formula, symmetry, system, method, remark, result, measured
rutile-type ZrO₂, -, "fluorine dopant on an oxygen site, site fraction 1/16", r2SCAN meta-GGA, -, lattice constant a 4.892 Å; cell length c 3.262 Å; ⟨d⟩ from the doped site to its 3 NNs 2.286 Å; ΔV_atom/V_atom 1.162 %, -
Hg4SnGeSe8, C2, -, PET-OMAD-S (machine-learned potential), -, ΔH_f -0.25 eV per atom, -
Pb5CdTe6, P-1, "neutral Te-on-Pb antisite (site 2 of 3), 24-atom cell, from the pure elements", PET-OMAD-S (machine-learned potential), -, formation energy E_f 1.26 eV, -
tetragonal TiTaNb₂C₄ (110) surface, "P4mm, tetragonal", 11.1 Å thick, r2SCAN meta-GGA, -, electronic DOS in a window of about ±0.2 eV centered on the Fermi energy 0.387 states/eV per atom, -
tetragonal Ru₂Al₃, "I4/mmm, tetragonal", -, DFT-LDA, -, electronic DOS in a window of about ±0.2 eV centered on the Fermi energy 0.260 states/eV per atom, -
CuSbPCl, P3m1, "sheet, 1 layer", DFT-LDA, doubtful, conduction band minimum below the vacuum level 5.52 eV, -
Ti4CN3, Pm-3m, -, DFT (PBEsol), -, electronic DOS in a window of about ±0.4 eV centered on the Fermi energy 0.356 states/eV per atom, -
gray tin (Sn), -, -, DFT (PBEsol), -, lattice constant a 6.541 Å; calculated density 5.635 g/cm³; mean nearest-neighbour (NN) spacing 2.832 Å; average distance d_avg from Sn to the 4 nearest atoms 2.832 Å, "a = 6.489 Å (α, diamond, below 13 C), density = 5.75 g/cm³ (grey tin, 293 K)"
hexagonal MnBi (10-10) surface, "P6₃/mmc, hexagonal", 11.0 Å thick, PET-OMat-S (machine-learned potential), -, specific surface energy 0.64 J m⁻², -
monoclinic ordered Sn₀.₅Si₄.₅C, "Cm, monoclinic", -, DFT (PBE), doubtful: it includes the strain energy of another functional's geometry, ΔH_f 0.39 eV per atom, -
cubic CdSe (110) surface, "Fm-3m, cubic", 4.0 Å thick, DFT (PBEsol), -, IP 5.16 eV, "CdSe (wurtzite, P63mc): ionisation energy = 6.62 eV ((110) face, photothreshold)"
hexagonal RhCo₂, "P-6m2, hexagonal", -, DFT (PBE), -, lattice constant a 2.619 Å; cell length c 24.89 Å, -
cubic InCo (110) surface, "Pm-3m, cubic", 8.7 Å thick, DFT (PBEsol), -, mean nearest-neighbour (NN) spacing 2.619 Å; slab thickness d between the centres of the outermost atoms 6.899 Å; closest atom–atom distance 2.567 Å, -
orthorhombic Sc₆InAlN₈, "Pmmm, orthorhombic", "neutral nitrogen monovacancy (next to 2 Al and 4 Sc), 32-atom cell, μ_i = μ_i(pure element)", SevenNet-l3i5 (machine-learned potential), -, formation energy E_f 3.14 eV, -
tetragonal Al₄PAs₂Sb, "P-42m, tetragonal", "selenium dopant on a phosphorus site, site fraction 1/4", DFT (PBE), -, energy of substitution 0.46 eV, -
cubic IrRhZnGe, "F-43m, cubic", -, PET-OMat-S (machine-learned potential), -, cell volume per atom 14.1 Å3/atom, -
trigonal TaWC, "P3m1, trigonal", -, r2SCAN meta-GGA, -, lattice constant a 3.087 Å; cell length c 4.758 Å, -
trigonal HfSiC₂, "P3m1, trigonal", -, SevenNet-0 (machine-learned potential), -, ΔH_f -0.24 eV per atom, -
trigonal MgIn₂HfO₆ (11-20) surface, "P-3m1, trigonal", 3.5 Å thick, DFT (PBEsol), -, specific surface energy 0.61 J m⁻², -
orthorhombic ordered Ga₀.₅Al₀.₅ (100) surface, "Cmmm, orthorhombic", 18.2 Å thick, BLYP, -, E_vac − E_F 3.62 eV, -
orthorhombic ordered RuBr₁.₅I₁.₅, "Amm2, orthorhombic", "tellurium dopant on an iodine site (site 2 of 2), with 16.7% tellurium", PBE+D3(BJ), -, lattice constant a 6.021 Å; b-axis length 11.36 Å; cell length c 6.649 Å; ΔV_atom/V_atom -0.952 %, -
tetragonal WSi2, I4/mmm, "neutral Si vacancy, under -3.6% of biaxial strain in the (001) plane, 27-atom cell", RPBE, -, electronic DOS in a window of about ±0.4 eV centered on the Fermi energy 0.301 states/eV per atom, -
ZrTiS4, P-3m1, "neutral S vacancy (next to 3 Zr), 24-atom cell, from the pure elements", PBE+rVV10L, doubtful: it includes the strain energy of another functional's geometry, formation energy E_f 3.24 eV, -
α-quartz GeO₂ (0001) surface, -, 11.3 Å thick, DFT (PBEsol), -, conduction band minimum below the vacuum level 4.99 eV, -
cubic TaTi (110) surface, "Pm-3m, cubic", 9.3 Å thick, DFT (PBE), -, mean nearest-neighbour (NN) spacing 2.724 Å; slab thickness d between the centres of the outermost atoms 7.035 Å; closest atom–atom distance 2.719 Å, -
AuCuAl4, I422, "(100) surface, 6.1 Å film", DFT (PBEsol), -, mean nearest-neighbour (NN) spacing 2.501 Å; slab thickness d between the centres of the outermost atoms 4.543 Å; closest atom–atom distance 2.482 Å, -
monoclinic ordered Sb₂Te₁.₂₅S₁.₇₅, "Pm, monoclinic", -, DFT-LDA, -, hole effective mass m_h* harmonically averaged over directions 0.411 m₀, -
hexagonal Ni₂Ge (10-10) surface, "P6₃/mmc, hexagonal", 6.9 Å thick, DFT-LDA, -, E_vac − E_F 4.79 eV, -
monoclinic ordered Hf₀.₅Ti₀.₅S₂, "P2/m, monoclinic", "two-dimensional structure, 2-layer slab", HSE03, -, conduction band minimum below the vacuum level 5.47 eV, -
ScAl2N3, Cc, -, DFT (PBE), -, calculated density 3.344 g/cm³; mean nearest-neighbour (NN) spacing 1.929 Å; lattice constant a 9.917 Å; b-axis length 5.737 Å; cell length c 5.929 Å; β (conventional cell) 123.9 deg, -
wurtzite ZnO, P63mc, "(10-10) surface, 5.6 Å film", DFT (PBEsol), -, mean nearest-neighbour (NN) spacing 1.874 Å; slab thickness d between the centres of the outermost atoms 3.821 Å; closest atom–atom distance 1.851 Å, -
Ba2HfZrO6, P4/mmm, "F substituting for O (next to 2 Zr), 1 in 18", DFT (PBE), -, lattice constant a 5.962 Å; cell length c 4.250 Å; ⟨d⟩ from the doped site to its 2 NNs 2.245 Å; ΔV_atom/V_atom 0.638 %, -